Simulation summary

Within r²SCAN, a neutral Cd vacancy (site 2 of 4) in Cd4S3Se (P3m1) (32-atom cell) is found to have an average nearest-neighbor outward relaxation at the defect site of -0.168 Å and a largest host-atom relaxation distance of 0.172 Å.
Neutral Al on the Mn site (next to 6 Al, 2 Ga and 4 Mn) in ordered MnGa$_{0.25}$Al$_{0.75}$ (#47) (32-atom supercell) was studied in r²SCAN, where its average nearest-neighbor outward relaxation at the defect site equals 0.021 Å and its largest host-atom relaxation distance equals 0.067 Å.
Within r²SCAN, a neutral Ga-on-Pt antisite (site 3 of 4) in FePt9Ga2 (P4/mmm) (48-atom cell) (remark: not the ground state) is found to have an average nearest-neighbor outward relaxation at the defect site of -0.013 Å and a largest host-atom relaxation distance of 0.122 Å.
Neutral Cu on the Ge site in Cu$_3$Ge (#194) (24-atom supercell) was studied in r²SCAN, where its average nearest-neighbor outward relaxation at the defect site equals -0.025 Å and its largest host-atom relaxation distance equals 0.051 Å.
A neutral Lu vacancy in Rb2LiLuCl6 (Fm-3m) (40-atom cell) was studied in GGA-PBEsol, where its average nearest-neighbor outward relaxation at the defect site equals -0.176 Å and its largest host-atom relaxation distance equals 0.987 Å.
Within r²SCAN, a neutral Cu-site vacancy in Ag$_3$Cu (#123) (32-atom supercell) is found to have an average nearest-neighbor outward relaxation at the defect site of -0.033 Å and a largest host-atom relaxation distance of 0.060 Å.
Within r²SCAN, neutral Ru on the Ga site in VRu$_2$Ga (#225) (32-atom supercell) is found to have an average nearest-neighbor outward relaxation at the defect site of 0.026 Å and a largest host-atom relaxation distance of 0.043 Å.
A neutral S-site vacancy in GdSF (#129) (24-atom supercell) was studied in GGA-PBEsol, where its average nearest-neighbor outward relaxation at the defect site equals -0.026 Å and its largest host-atom relaxation distance equals 0.082 Å.
Within r2SCAN+D3(BJ), a neutral Zr-site vacancy in ordered Hf$_{0.5}$Zr$_{0.5}$SeTe (#164) (48-atom supercell) (remark: doubtful: the cell, or its vacuum, may be too small for this result) is found to have an average nearest-neighbor outward relaxation at the defect site of 0.125 Å and a largest host-atom relaxation distance of 0.467 Å.
Within GGA-PBEsol, a neutral Si-site vacancy (next to 4 Ge) in SnSi$_4$CGe$_4$ (#119) (50-atom supercell) is found to have an average nearest-neighbor outward relaxation at the defect site of -0.536 Å and a largest host-atom relaxation distance of 1.817 Å.
Neutral Ga on the Au site (site 2 of 3) in La$_2$Au$_4$Ga$_3$Sb (#115) (30-atom supercell) was studied in r²SCAN, where its average nearest-neighbor outward relaxation at the defect site equals 0.011 Å and its largest host-atom relaxation distance equals 0.028 Å.
Within r²SCAN, neutral Cu on the Al site (site 1 of 3) in La$_2$Cu$_3$ZnAl$_4$ (#115) (30-atom supercell) is found to have an average nearest-neighbor outward relaxation at the defect site of -0.003 Å and a largest host-atom relaxation distance of 0.125 Å.